## reaction TiCp(NH)* → TiCpN* + H* on N/Ti-terminated TiN(100)
rev-vdW-DF2 results
remark: this method missed its lab check; the barrier may be too low, as DFT didn't follow the whole path
forward activation barrier from the adsorbed reactant: 1.05 eV

## clean Cu(111), reaction C5HF6O2* + H2 → Hhfac + H* at a full inhibitor layer of hexafluoroacetylacetone (enol) (bound by Hhfac → C5HO2F6* + ½ H2; 2.7 per nm²), at a gas pressure of 10 Pa, in a 1.48 nm² simulation cell
transition-state theory on optB88-vdW//r²SCAN+rVV10 results
remark: r2SCAN+rVV10 missed its lab check on layers' densities and losses; a lower path may exist
log10 of the site-normalized net reaction rate in s⁻¹ at 150 °C, with competing channels neglected: -4.9
log10 of the site-normalized net reaction rate in s⁻¹ at 250 °C, with competing channels neglected: -3.5
log10 of the site-normalized net reaction rate in s⁻¹ at 350 °C, with competing channels neglected: -2.5
log10 of the site-normalized net reaction rate in s⁻¹ at 450 °C, with competing channels neglected: -1.8

## reaction Ni(dmap)2(g) + Si2H6(g) → NiSi2(s) + CH3N(CH3)CH2C(CH3)O(g) + CH3CHCH2(g) + CH3NCH2(g) + 3 H2(g) + H2O(g), dmap: 1-dimethylamino-2-propoxide
CCSD(T) with measured sublimation enthalpies and rev-vdW-DF2's formation energy of the solid results
reaction enthalpy at 298 K: 0.03 eV

## an isolated pair of neutral C and Ni atoms, lowest electronic state found, spin-unrestricted
scalar-relativistic r²SCAN results
remark: spin-contaminated, so the true ground state's may differ
excess of α over β electrons at an interatomic distance of 0.5 Å: 2

## reaction HCOCl(g) + e⁻ → ClCO(g) + H⁻(g)
r²SCAN-D4//ωB97X-D3(BJ) results
remark: not checked against measurements
thermochemical reaction threshold ΔE(0 K): 3.06 eV

## H2O adsorbed on hydroxylated monoclinic ZrO2(-111), with 2.3 terminal OH, 2.3 bridging OH and 2.3 H2O per nm², adsorbed as the whole molecule, 0.75 per square nanometre
ωB97M-V//r²SCAN+rVV10 results
remark: not checked against measurements
E_ads (negative for stable adsorption): -1.02 eV

## α-alumina, Cr-for-Al substitution, neutral defect with 3 unpaired electrons, concentration 1 × 10²⁰ cm⁻³
r²SCAN + T-matrix and Boltzmann transport results
remark: this method missed its lab check; leaves out scattering by the defect's spin or reorientation
300 K lattice thermal conductivity k⊥c: 36.8 W/m·K
κL ∥ c at 300 K: 38.1 W/m·K

## the (10-11) twin boundary in WC-type MoP
RPBE results
remark: not checked against measurements
work of separation: 2.66 J/m2

## gaseous MoF5(NHtBu), name: (tert-butylamido)pentafluoromolybdenum
binary-encounter-Bethe (BEB) theory on Hartree-Fock orbitals with an ωB97M-V threshold results
remark: not checked against measurements; Hartree-Fock's electronic state may differ from DFT's
total ionization cross section at an incident electron energy of 12 eV: 0.132 Å²
total ionization cross section at an incident electron energy of 15 eV: 0.536 Å²
total ionization cross section at an incident electron energy of 20 eV: 3.07 Å²
total ionization cross section at an incident electron energy of 30 eV: 9.21 Å²
total ionization cross section at an incident electron energy of 50 eV: 15.7 Å²
total ionization cross section at an incident electron energy of 70 eV: 18.1 Å²

## aqueous Ga(OH)F(H2O)-OGa(OH)2(H2O) + HF2⁻ reaction (Ga–O cleavage, Ga2O3 cluster model), 1 M etchant, 3 more waters treated explicitly, bond from the metal to the incoming group forms first
PBE0-D3(BJ)/SMD//B3LYP-D4 results
remark: this method missed its lab check; includes the metal's uptake of water; the metal may hold too few waters; forms with a further bridge, which can be much lower, were left out
relative free energy of the product complex (PC) at 25 °C, with the sum of the isolated reactants set to zero: -25.3 kJ/mol

## Si(SiH3)F2-SiH3 + OH⁻ + N(CH3)4⁺ (aqueous Si–Si cleavage, Si cluster model), explicit solvation by 3 extra waters, 1 molar etchant in preassociated form, associative channel
LC-ωPBE-D3(BJ)/SMD//B3LYP-D4 results
remark: this method missed its lab check
Gibbs energy of activation at 25 °C taken as the largest increase from the reactants or any preceding minimum: 56.3 kJ/mol
decadic logarithm of the Eyring–Polanyi rate per bond in s⁻¹ at 25 °C with the pre-formed etchant complex at 1 mol dm⁻³: 2.9

## cubic scandium oxide in Ia-3, vacancy on the O sublattice, energetically preferred configuration in each charge state
DFT-HSE06 results
remark: not checked against measurements
lowest eigenvalue of the elastic dipole tensor in charge state 0 (positive for lattice expansion): -0.3 eV
intermediate eigenvalue of the elastic dipole tensor in charge state 0 (positive for lattice expansion): -0.1 eV
largest eigenvalue of the defect force-dipole tensor at charge 0 (positive when the defect expands the lattice): 0.9 eV

## single Zr atom on freestanding pristine monolayer MoSe2 in the 1H phase, at the saddle point for penetration through the sheet
r²SCAN+rVV10 results
vertical distance from the sheet midplane: 1.11 Å
Zr Bader charge: 1.63 e
Hirshfeld spin moment of Zr: 0.00 Bohr magnetons
total magnetisation: 0 Bohr magnetons
distance of closest approach between Zr and Se atoms: 2.45 Å
distance of closest approach between Zr and Mo atoms: 2.64 Å

## 4H-silicon carbide in P63mc, S-for-C substitution next to a N-for-C substitution, 4H polytype, charge +1, Cs symmetry, local vibrational mode: the highest of 2, in a phonon gap
HSE06 at r²SCAN's lattice results
remark: its lab check passed, but had no case like this
harmonic frequency calculated in the 96-atom host supercell with one k-point: 706 cm-1

## bare Ru(0001), surface Ru atom (bonded to 2 H and 9 Ru; level with the adsorbate-free surface's top heavy atom; one of 2 alike) beside reacted trisilylamine (split into H6NSi3 (on Ru) and 3 × H (on Ru)), coverage 0.99 per nm²
r²SCAN ΔSCF on r²SCAN+rVV10 geometries results
remark: its lab check passed, but had no case like this; other products may be lower
Ru 3d5/2 XPS peak position on a Fermi-referenced binding-energy scale calibrated with one measured line: 279.72 eV
Ru 3d5/2 CLS relative to the substrate component: -0.28 eV
initial-state contribution to the Ru 3d5/2 core-level shift relative to the substrate peak: -0.20 eV
final-state (screening) contribution to the Ru 3d5/2 binding energy shift from the substrate line: -0.08 eV

## diamond-cubic Ge in Fd-3m, interstitial C, at the measured lattice, charge 0, Cs symmetry, local vibrational mode: the 3rd highest of 3
DFT-PBEsol results
remark: the ground state's spin is unsure
harmonic frequency calculated in the 64-atom host supercell with one k-point: 308 cm-1

## Y substituting for Ta in amorphous Ta36Si14N50, average over sites
PBEsol on r²SCAN geometries results
remark: not checked against measurements; a learned potential made the glass; only 1 site gave a value
substitutional formation energy referenced to bulk Y and bulk Ta: -0.26 eV

## the reaction CH3CH(CH)NC(CH3)NCH(CH)CH3* → CH3CH(C)NC(CH3)NCH(CH)CH3* + H* on Co(0001)
harmonic transition-state theory on optB88-vdW//rev-vdW-DF2 results
remark: the same calculation in rev-vdW-DF2 missed its lab check on barriers
log₁₀ of the forward rate constant kf (s⁻¹) at 200 °C: 8.8
log₁₀ of the forward rate constant kf (s⁻¹) at 300 °C: 9.6
log₁₀ of the forward rate constant kf (s⁻¹) at 400 °C: 10.2
300 °C reverse rate constant per site at unit coverages, log10(k/s⁻¹): 8.3

## C40 VSi2(0001) / 7 atomic planes of N-terminated rock-salt TiN(111) / C40 VSi2(0001) junction, bottom-up layer order, 3:7:3 surface meshes in the common cell, largest strain 0.6%, in-plane misorientation of close-packed rows 18° between layers 1 and 2 and 18° between layers 2 and 3
r²SCAN + Landauer transport results
remark: this method missed its lab check on sharp joins of pure metals; an idealized interface; its magnetic state is unsure; a lower structure may exist
Sharvin-corrected specific resistance: 8.63 fΩ m²
1 − T̄ (T̄ = mean electron transmission probability): 77.2 %
Landauer G/A: 0.08949 ×10¹⁵ S/m²

## SiO2 on Si0.75Ge0.25(001) coherently strained to Si, Si dangling bond (backed by two Si and one Ge, a centre of the Pb family) near the interface, 0.9 Å into the Si0.75Ge0.25 from interface 1, total charge 0, reaction: Si• + H2O → Si-OH + H
DFT-r2SCAN results
remark: one path at one site in one model; the released atom ends up bonded, not free; only H's modes are counted; not checked against measurements
zero-point energy of the transition state minus that of the reactant state, with hydrogen: -0.201 eV
zero-point vibrational energy (ZPVE) correction to the forward barrier height, deuterium case: -0.142 eV
zero-point contribution to the barrier of the back reaction with hydrogen: -0.107 eV
zero-point energy correction to the reverse barrier for deuterium: -0.075 eV
zero-point vibrational energy (ZPVE) correction to the energy of reaction, with H: -0.094 eV
reaction-energy shift from zero-point motion for ²H: -0.067 eV

## the reaction HI* + O* → OH* + I* on Al/Ni-terminated NiAl(110)
harmonic transition-state theory on rev-vdW-DF2 results
remark: this method missed its lab check on barriers; no saddle, as the path falls straight to the products
log10 of the forward rate constant in site⁻¹ s⁻¹ at 200 °C and unit coverages: 11.5
log10 of the forward rate constant in site⁻¹ s⁻¹ at 300 °C and unit coverages: 11.5
log10 of the forward rate constant in site⁻¹ s⁻¹ at 400 °C and unit coverages: 11.5
300 °C reverse rate constant per site at unit coverages, log10(k/s⁻¹): 2.9

## V_O near the a-HfO2/a-In3GaZn2O8 interface, d_int = 1.2 Å (in a-In3GaZn2O8, from interface #1)
HISS results
remark: one site in one model; a metastable level in HSE06; the same calculation in HSE06 missed its lab check
+1/0 CTL referenced to the VBM of amorphous In3GaZn2O8: 2.19 eV

## gallium nitride in P63mc, hexagonal wurtzite, hydrostatic expansion
RPBE results
remark: not checked against measurements; the crystal gives way abruptly
theoretical isotropic tensile strength σth (first peak in true stress): 24.3 GPa
mean linear engineering strain at peak stress: 11.5 %

## aqueous conversion of [Sn(C5H7O2)(OH)3(H2O)] (distorted octahedral, singlet, ligand bound by 2 carbonyl O) to [Sn(C5H7O2)(OH)3] (trigonal bipyramidal, singlet, ligand bound by 2 carbonyl O), balanced by liquid water; ligand, in any protonation state: acetylacetonate
r²SCAN-D4/SMD//B3LYP-D4 with no outer waters results
remark: not checked against measurements
standard Gibbs energy difference (products − reactants) at 25 °C: 18.7 kJ/mol

## amorphous phase of In-Ga-Zn-O with 1:1:2 cation stoichiometry, O atom (bonded to 1 Ga and 3 Zn; 3.98 Å from the defect) at an O vacancy holding one H (charge -1; as H on metal; the missing O was bonded to 1 Ga and 2 Zn; nearest metals Ga at 1.8 Å, Zn at 2.0 Å, Zn at 2.6 Å, Zn at 3.2 Å and Zn at 3.7 Å)
DFT-r2SCAN results
remark: such values missed their lab check; a learned potential made the glass; it may ionize in a larger cell; metals trap two of the electrons, and in HSE06 such forms are almost never as stable as charge +1; includes a lasting rearrangement of the glass
¹⁷O quadrupolar coupling constant C_Q: -3.30 MHz
electric field gradient asymmetry parameter: 0.85

## Si:HfO2 in the antipolar Pbca phase, 6.25 cation% Si, epitaxial constraint: polar phase (111), biaxial strain +2%, orientation of lowest energy for this phase, 1 SQS, Hf30Si2O64
r²SCAN+rVV10 results
ECN(Si): 4.3
mean bond length around Si: 1.727 Å
ECN(Hf): 6.7
mean bond length around Hf: 2.144 Å
ECN(O): 3.1
mean bond length around O: 2.092 Å

## gas-phase dissociative electron attachment e⁻ + nPrCOOH → CH3CH2CH2CO2⁻ + H, parent molecule: butyric acid
B2GP-PLYP-D3(BJ)//ωB97X-D3(BJ) results
remark: not checked against measurements
thermochemical reaction threshold ΔE(0 K): 1.30 eV

## the reaction NiCl2* + SiH3* → NiCl* + SiH3Cl* on Ni/Si-terminated NiSi(111)
RPBE//rev-vdW-DF2 results
remark: a lower minimum lies just before the saddle; further bonds break past the saddle
Ea relative to separately adsorbed reactants: 0.44 eV

## the gas-phase dissociative ionization e⁻ + GeMe(OH)3 → Ge(OH)3⁺ + CH3 + 2 e⁻
r²SCAN-D4//ωB97X-D3(BJ) results
remark: not checked against measurements
thermochemical reaction threshold ΔE(0 K): 10.96 eV

## pseudomorphic Cu/Pd(111)
RPBE results
remark: the same calculation in r2SCAN+rVV10 missed its lab check on wetting; the program warned about an electronic state; the slab's magnetism may be an artefact
ΔEf (ML 1) per atom vs. unstrained bulk metal, negative for wetting: -0.02 eV
energy cost per atom of growing monolayer 2 from strain-free bulk metal: 0.03 eV
energy cost per atom of growing monolayer 3 from strain-free bulk metal: 0.10 eV
areal energy cost of depositing the first monolayer from the bulk metal (negative if favorable): -0.04 J/m2
Eb per atom at 1 ML vs. free atoms (positive = bound): 3.05 eV
energy change per atom on swapping the first monolayer with the substrate's outermost layer: -0.23 eV

## one Cd atom on suspended single-layer 1H-WS2 with two vertically aligned S vacancies, one per face
rev-vdW-DF2 on r²SCAN+rVV10 geometries results
remark: the same calculation in r2SCAN+rVV10 missed its lab check
E_ads at the most favorable site, referenced to the isolated atom, positive for binding: 0.22 eV
saddle-point energy for permeation relative to the free atom: 5.15 eV
ΔE at the most stable site, relative to an adatom on the defect-free sheet: -0.06 eV
energy at the through-sheet saddle point with respect to an adatom on the defect-free sheet: 5.31 eV

## reactant adduct of the vapor-phase abstraction step ZrCl4 + SiH3 → ZrCl3 + SiH3Cl, S = 1/2
ωB97X-D3(BJ) results
scissile Zr–Cl bond distance: 2.33 Å
Mayer bond order of the Zr–Cl bond broken in the reaction: 1.07
Si–Cl distance (bond formed in the reaction): 3.31 Å
Mayer bond order of the new Si–Cl bond made by the reaction: 0.04